DFT results

optB88-vdW//rev-vdW-DF2 predicts that BBB adsorbed on CoAl(110) exposing both Al and Co atoms (remark: the same calculation in rev-vdW-DF2 missed its lab check) has a formation energy (reference species: BH$_{3}$(g), H$_{2}$(g)) of -2.31 eV.
PBE0-D3(BJ)/SMD//B3LYP-D4 with no outer waters predicts that [Ni(H$_{2}$O)$_{6}$]²⁺ + HPO$_{4}$²⁻ = [Ni(HPO$_{4}$)(H$_{2}$O)$_{5}$] + H$_{2}$O (aqueous) (ligand, in any protonation state: phosphate) (remark: the same calculation in ωB97M-V/SMD missed its lab check; the method's mean absolute error on like measurements is 8.8 log units) has a log10 of the stability constant at 25 °C of 15.1.